Calculated properties

At the r2SCAN meta-GGA level, Ga₃GeNi₄ in R3, No. 146 shows a calculated density of 8.73 g/cm³, an energy relative to competing phases of 12 meV/atom, an atomization energy per atom of 4.23 eV/atom and a DOS at the Fermi level of 0.24 per eV per atom.
According to r2SCAN meta-GGA, MgHgSn2P4 in I-4 has a calculated density of 4.83 g/cm³, an energy relative to competing phases of 36 meV/atom and an atomization energy per atom of 2.99 eV/atom.
According to r2SCAN meta-GGA, tetragonal TlInTe2 in I4/mcm has a calculated density of 6.99 g/cm³, an energy relative to competing phases of -72 meV/atom and an atomization energy per atom of 2.75 eV/atom.
At the r2SCAN meta-GGA level, CuMnZr₄ in P4/mmm, No. 123 shows a calculated density of 6.71 g/cm³, an energy relative to competing phases of 47 meV/atom, an atomization energy per atom of 5.04 eV/atom and a DOS at the Fermi level of 0.81 per eV per atom.
According to r2SCAN+U, CaNi₄O₈ in R3̄m, No. 166 has a calculated density of 4.32 g/cm³ and an energy relative to competing phases of 24 meV/atom.
According to r2SCAN meta-GGA, AlCo₆Si in P4/mmm, No. 123 has a calculated density of 7.74 g/cm³, an energy relative to competing phases of 17 meV/atom, an atomization energy per atom of 4.80 eV/atom and a DOS at the Fermi level of 0.40 per eV per atom.
At the r2SCAN meta-GGA level, Cu₃Pd₆Sn in P2₁/m, No. 11 shows a calculated density of 10.90 g/cm³, an energy relative to competing phases of 40 meV/atom, an atomization energy per atom of 4.19 eV/atom and a DOS at the Fermi level of 0.34 per eV per atom.
At the r2SCAN meta-GGA level, CuIn₃P₂S₂ in P4̄m2, No. 115 shows a calculated density of 4.73 g/cm³, an energy relative to competing phases of 15 meV/atom and an atomization energy per atom of 3.46 eV/atom.
According to r2SCAN meta-GGA, Al₃CuPr in I4mm, No. 107 has a calculated density of 4.96 g/cm³, an energy relative to competing phases of -28 meV/atom and a DOS at the Fermi level of 0.25 per eV per atom.
According to r2SCAN meta-GGA, Zr6N5 in C2/m has a calculated density of 7.06 g/cm³, an energy relative to competing phases of 0 meV/atom, an atomization energy per atom of 7.08 eV/atom and a DOS at the Fermi level of 0.38 per eV per atom.
According to r2SCAN meta-GGA, AlCNSi in P3m1, No. 156 has a calculated density of 3.24 g/cm³, an energy relative to competing phases of 38 meV/atom and an atomization energy per atom of 6.09 eV/atom.
At the r2SCAN meta-GGA level, Co₃FeMn₄ in Immm, No. 71 shows a calculated density of 7.76 g/cm³, an energy relative to competing phases of 58 meV/atom, an atomization energy per atom of 4.14 eV/atom and a DOS at the Fermi level of 0.25 per eV per atom.
Measurements on Cu2SiTe3 (phase not stated) find a density of 5.47 g/cm³. At the r2SCAN+rVV10 level, Cu₂SiTe₃ in Imm2, No. 44 shows a calculated density of 5.81 g/cm³, an energy relative to competing phases of 24 meV/atom, an atomization energy per atom of 3.52 eV/atom and a DOS at the Fermi level of 0.12 per eV per atom.
At the rev-vdW-DF2 level, AlFeNb₆ in Pm3̄, No. 200 shows a calculated density of 7.99 g/cm³, an energy relative to competing phases of 39 meV/atom and a DOS at the Fermi level of 0.76 per eV per atom.
At the r2SCAN meta-GGA level, GaO₃Si in I4₁/a, No. 88 shows a calculated density of 3.08 g/cm³, an energy relative to competing phases of 133 meV/atom and an atomization energy per atom of 5.59 eV/atom.
According to r2SCAN meta-GGA, PtTl₂ in I4/mcm, No. 140 has a calculated density of 14.80 g/cm³, an energy relative to competing phases of 25 meV/atom, an atomization energy per atom of 3.39 eV/atom and a DOS at the Fermi level of 0.36 per eV per atom.
At the r2SCAN meta-GGA level, half-Heusler NiSbSc shows a calculated density of 6.67 g/cm³, an energy relative to competing phases of -239 meV/atom and an atomization energy per atom of 4.73 eV/atom.
According to r2SCAN meta-GGA, Fe2Ni3 in C2/m has a calculated density of 8.62 g/cm³, an energy relative to competing phases of 41 meV/atom, an atomization energy per atom of 4.73 eV/atom and a DOS at the Fermi level of 0.66 per eV per atom.
At the r2SCAN meta-GGA level, zinc-blende GeSi in F-43m shows a calculated density of 3.92 g/cm³, an energy relative to competing phases of 14 meV/atom and an atomization energy per atom of 4.26 eV/atom.
Experimentally, Ge2Ti (Fddd) has a density of 6.69 g/cm³ (TiSi2 type, X-ray). According to r2SCAN meta-GGA, C54 Ge₂Ti has a calculated density of 6.76 g/cm³, an energy relative to competing phases of 48 meV/atom, an atomization energy per atom of 4.54 eV/atom and a DOS at the Fermi level of 0.33 per eV per atom.
At the r2SCAN meta-GGA level, Ruddlesden–Popper Ba₃O₇Sn₂ shows a calculated density of 6.81 g/cm³, an energy relative to competing phases of -1 meV/atom and an atomization energy per atom of 5.26 eV/atom.
According to r2SCAN+rVV10, Hf₂O₅Se₂Y₂ in I4/mmm, No. 139 has a calculated density of 6.83 g/cm³, an energy relative to competing phases of 44 meV/atom and an atomization energy per atom of 7.14 eV/atom.
According to r2SCAN meta-GGA, BaUSi2O8 in Cmcm has a calculated density of 5.19 g/cm³, an energy relative to competing phases of 6 meV/atom and an atomization energy per atom of 6.52 eV/atom.
At the r2SCAN meta-GGA level, AgCaEuSi₃ in Fmmm, No. 69 shows a calculated density of 4.87 g/cm³, an energy relative to competing phases of -10 meV/atom, an atomization energy per atom of 4.09 eV/atom and a DOS at the Fermi level of 0.32 per eV per atom.